[PET-OMat-S (machine-learned potential)] WInO₃ (space group Pm3̄m), uniaxial strain ε = -1.5% along [001]: energy relative to the unstrained cell = 2.101 meV/atom, uniaxial stress, positive in tension = -3.360 GPa